r2SCAN+rVV10//rev-vdW-DF2 gives atomic I adsorbed on W(110) (remark: the same calculation in rev-vdW-DF2 missed its lab check on binding energies) a free energy of adsorption with harmonic vibrational contributions at 200 °C and 10 Pa of -2.84 eV, a free energy of adsorption with harmonic vibrational contributions at 300 °C and 10 Pa of -2.63 eV and a free energy of adsorption with harmonic vibrational contributions at 400 °C and 10 Pa of -2.43 eV. RPBE//rev-vdW-DF2 predicts that MoOBr₃* on tetragonal MoSi₂(110) (Mo/Si termination) (remark: the same calculation in rev-vdW-DF2 missed its lab check on binding energies) has a free energy of adsorption with harmonic vibrational contributions at 200 °C and 10 Pa of -1.43 eV, a free energy of adsorption with harmonic vibrational contributions at 300 °C and 10 Pa of -1.11 eV and a free energy of adsorption with harmonic vibrational contributions at 400 °C and 10 Pa of -0.80 eV.